Computed values

| Compound | Method | Interface energy per unit area [J m-2] |
|---|---|---|
| TiRh3 on 4H-SiC(0001) | r²SCAN | 0.65 |
| Sn deposited on GaSb(100) | r²SCAN | 0.14 |
| ScIr deposited on H-terminated diamond(110) | r²SCAN | 0.98 |
| Mg₂Y deposited on β-Ga₂O₃(001) | r²SCAN | -4.89 |
| Sc₂Pt deposited on Ge(100) | r²SCAN | -0.29 |
| VNi2 on 4H-SiC(000-1) | r²SCAN | 1.28 |
| PtSi deposited on Si(100), with interfacial Zn | r²SCAN | 0.78 |
| TaPd₃ deposited on 3C-SiC(100) | r²SCAN | 1.34 |